Calculated properties

Calculations on RbTlBeF4 [P21/m, monoclinic] with r2SCAN yield an electron effective mass at 12° from c* of 0.59 m0, a m_e* (12° from [100]) of 1.6 m0 and a b-axis electron effective mass of 2.3 m0. With r2SCAN+rVV10, we obtain for Sr3AlAs3 [Cmce, orthorhombic] an electron occupation of the 3p subshell per aluminum atom of 2.0, an electron occupation of the 4s subshell per arsenic atom of 1.7, an occupied As 4s band centre relative to the VBM of -9.71 eV, an electron occupation of the 4p subshell per arsenic atom of 4.6 and an occupied As 4p band centre relative to the VBM of -1.42 eV.